Calculated properties

1. orthorhombic Mg2Cd3TeS4 (#36): DFT (r2SCAN) formation energy per atom -1.08 eV atom⁻¹